CaCu2Zn4 (I4/mmm)
functional: r2SCAN
number of 3d electrons per copper atom in filled states: 9.8
mean energy of the filled copper 3d states measured from the Fermi level: -3.03 eV
number of 3d electrons per zinc atom in filled states: 10
mean energy of the filled zinc 3d states measured from the Fermi level: -7.53 eV

VMg3Br8 (R-3m)
functional: r2SCAN+U+rVV10
number of 3d electrons per vanadium atom in filled states: 3.7
centroid of the occupied V 3d PDOS (E_VBM = 0): -0.71 eV
number of 4p electrons per bromine atom in filled states: 5.6
centroid of the occupied Br 4p PDOS (E_VBM = 0): -2.95 eV

CuLa2 (Cmcm)
functional: r2SCAN
number of 5d electrons per lanthanum atom in filled states: 2.4
mean energy of the filled lanthanum 5d states measured from the Fermi level: -1.30 eV
number of 4f electrons per lanthanum atom in filled states: 0.1
mean energy of the filled lanthanum 4f states measured from the Fermi level: -1.04 eV
number of 3d electrons per copper atom in filled states: 9.7
mean energy of the filled copper 3d states measured from the Fermi level: -3.01 eV

Rh2SmSi2 (I4/mmm)
functional: r2SCAN
number of 5d electrons per samarium atom in filled states: 2.2
mean energy of the filled samarium 5d states measured from the Fermi level: -2.89 eV
number of 4d electrons per rhodium atom in filled states: 8.3
mean energy of the filled rhodium 4d states measured from the Fermi level: -3.41 eV
number of 3p electrons per silicon atom in filled states: 2.8
mean energy of the filled silicon 3p states measured from the Fermi level: -3.89 eV

Al7Cu2LaCa2 (R-3m)
functional: r2SCAN
number of 5d electrons per lanthanum atom in filled states: 2.4
mean energy of the filled lanthanum 5d states measured from the Fermi level: -2.42 eV
number of 4f electrons per lanthanum atom in filled states: 0.2
mean energy of the filled lanthanum 4f states measured from the Fermi level: -1.76 eV
number of 3d electrons per copper atom in filled states: 9.7
mean energy of the filled copper 3d states measured from the Fermi level: -3.69 eV

Zn5Pt4La2 (Fmmm)
functional: r2SCAN
number of 3d electrons per zinc atom in filled states: 10
mean energy of the filled zinc 3d states measured from the Fermi level: -7.40 eV

Rb2I2Br5 (P1)
functional: r2SCAN+rVV10
number of 4p electrons per rubidium atom in filled states: 6.0
centroid of the occupied Rb 4p PDOS (E_VBM = 0): -9.85 eV
number of 5p electrons per iodine atom in filled states: 4.7
centroid of the occupied I 5p PDOS (E_VBM = 0): -2.23 eV
number of 4p electrons per bromine atom in filled states: 5.4
centroid of the occupied Br 4p PDOS (E_VBM = 0): -1.74 eV

BiSc6P2Se3 (C2/m)
functional: r2SCAN
number of 3p electrons per phosphorus atom in filled states: 4.1
mean energy of the filled phosphorus 3p states measured from the Fermi level: -3.60 eV
number of 4p electrons per selenium atom in filled states: 4.8
mean energy of the filled selenium 4p states measured from the Fermi level: -4.65 eV

Mo2O5 (Pmmn)
functional: r2SCAN+U+rVV10
number of 4d electrons per molybdenum atom in filled states: 3.5
centroid of the occupied Mo 4d PDOS (E_VBM = 0): -4.86 eV
number of 2p electrons per oxygen atom in filled states: 4.8
centroid of the occupied O 2p PDOS (E_VBM = 0): -4.35 eV

C10H18Cl3EuN2O5 (P-1)
functional: r2SCAN+rVV10
number of 2p electrons per nitrogen atom in filled states: 3.6
centroid of the occupied N 2p PDOS (E_VBM = 0): -3.82 eV
number of 1s electrons per hydrogen atom in filled states: 0.5
centroid of the occupied H 1s PDOS (E_VBM = 0): -6.06 eV
number of 5d electrons per europium atom in filled states: 1.2
centroid of the occupied Eu 5d PDOS (E_VBM = 0): -2.86 eV

Pd3Cu2In2 (C2/m)
functional: r2SCAN
number of 5p electrons per indium atom in filled states: 2.2
mean energy of the filled indium 5p states measured from the Fermi level: -3.72 eV

MnCr3(PO4)6 (P1)
functional: r2SCAN+U
number of 2p electrons per oxygen atom in filled states: 4.9
centroid of the occupied O 2p PDOS (E_VBM = 0): -3.26 eV

InCuPd4P (P4/mmm)
functional: r2SCAN
number of 4d electrons per palladium atom in filled states: 9.2
mean energy of the filled palladium 4d states measured from the Fermi level: -3.64 eV
number of 3d electrons per copper atom in filled states: 9.8
mean energy of the filled copper 3d states measured from the Fermi level: -3.05 eV
number of 5s electrons per indium atom in filled states: 1.2
mean energy of the filled indium 5s states measured from the Fermi level: -6.53 eV

MnY4OS6 (P6_3mc)
functional: r2SCAN
number of 4d electrons per yttrium atom in filled states: 1.5
centroid of the occupied Y 4d PDOS (E_VBM = 0): -3.18 eV
number of 3d electrons per manganese atom in filled states: 5.3
centroid of the occupied Mn 3d PDOS (E_VBM = 0): -2.73 eV
number of 2p electrons per oxygen atom in filled states: 4.9
centroid of the occupied O 2p PDOS (E_VBM = 0): -4.16 eV

Zr2AuO2 (I4/mmm)
functional: r2SCAN
number of 5d electrons per gold atom in filled states: 9.6
mean energy of the filled gold 5d states measured from the Fermi level: -5.12 eV
number of 4d electrons per zirconium atom in filled states: 2.4
mean energy of the filled zirconium 4d states measured from the Fermi level: -4.28 eV
number of 2p electrons per oxygen atom in filled states: 4.9
mean energy of the filled oxygen 2p states measured from the Fermi level: -6.79 eV

Ga7Ag2Pd2 (C2/m)
functional: r2SCAN
number of 4d electrons per palladium atom in filled states: 9.2
mean energy of the filled palladium 4d states measured from the Fermi level: -3.96 eV
number of 4d electrons per silver atom in filled states: 9.7
mean energy of the filled silver 4d states measured from the Fermi level: -5.40 eV
number of 4s electrons per gallium atom in filled states: 1.2
mean energy of the filled gallium 4s states measured from the Fermi level: -6.10 eV